Computed values

anatase titanium dioxide [I41/amd] / DFT-r2SCAN / highest LO frequency of the IR-active modes 860 cm⁻¹
silver rhodium fluoride (AgRhF5) [C2/c] / PBEsol+U / highest LO frequency of the IR-active modes 672 cm⁻¹
beryllium tin antimonide (BeSnSb2) [I-42d] / r²SCAN and r²SCAN+rVV10 / highest LO frequency of the IR-active modes 495 cm⁻¹
strontium iridium oxide (Sr3IrO6) [P21/c] / r²SCAN and HSE06 / highest LO frequency of the IR-active modes 708 cm⁻¹
Ba3GeO [Pnma] / r²SCAN and r²SCAN+rVV10 / highest LO frequency of the IR-active modes 306 cm⁻¹
BiSb3S6 [P21/m] / r²SCAN and r²SCAN+rVV10 / highest LO frequency of the IR-active modes 348 cm⁻¹
barium copper indium fluoride (BaCuInF7) [C2/c] / r²SCAN and HSE06 / highest LO frequency of the IR-active modes 571 cm⁻¹
CaMgSi2P4 [I-4] / DFT-r2SCAN / highest LO frequency of the IR-active modes 541 cm⁻¹
calcium yttrium ruthenium oxide (Ca2YRuO6) [P21/c] / r²SCAN and HSE06 / highest LO frequency of the IR-active modes 741 cm⁻¹
strontium calcium tungsten oxide (SrCa2WO6) [R3] / DFT-r2SCAN / highest LO frequency of the IR-active modes 786 cm⁻¹
HoPS [Pnma] / DFT-r2SCAN / highest LO frequency of the IR-active modes 395 cm⁻¹
grumiplucite (Bi2HgS4) / r²SCAN and r²SCAN+rVV10 / highest LO frequency of the IR-active modes 353 cm⁻¹
Y3Ga5SiO14 [P3] / DFT-r2SCAN / highest LO frequency of the IR-active modes 969 cm⁻¹
Cs2GeS4 [C2/m] / r²SCAN and r²SCAN+rVV10 / highest LO frequency of the IR-active modes 476 cm⁻¹
FePdTeO6 [P42nm] / PBEsol+U / highest LO frequency of the IR-active modes 675 cm⁻¹
C4H6Mn2O6 [P21/c] / r²SCAN+U+rVV10 and HSE06 / highest LO frequency of the IR-active modes 3795 cm⁻¹
yttrium gallium oxide (YGaO3) [C2/c] / DFT-r2SCAN / highest LO frequency of the IR-active modes 753 cm⁻¹
Ba3SrTa2O9 [P63/m] / DFT-r2SCAN / highest LO frequency of the IR-active modes 799 cm⁻¹
In2Se3 (indium(III) selenide) [Imm2] / r²SCAN and r²SCAN+rVV10 / highest LO frequency of the IR-active modes 255 cm⁻¹
calcium magnesium copper antimonide (Ca3Mg2Cu2Sb4) [P-3m1] / r²SCAN and r²SCAN+rVV10 / highest LO frequency of the IR-active modes 266 cm⁻¹
dysprosium nickel antimonide (DyNiSb) [F-43m] / DFT-r2SCAN / highest LO frequency of the IR-active modes 189 cm⁻¹
BaW2TeO9 [P21] / DFT-r2SCAN / highest LO frequency of the IR-active modes 954 cm⁻¹
cryolite-type sodium hexafluoromanganate(III) / r²SCAN+U and HSE06 / highest LO frequency of the IR-active modes 640 cm⁻¹
LaCrO4 (lanthanum chromate(V)) [I41/amd] / r²SCAN+U and HSE06 / highest LO frequency of the IR-active modes 954 cm⁻¹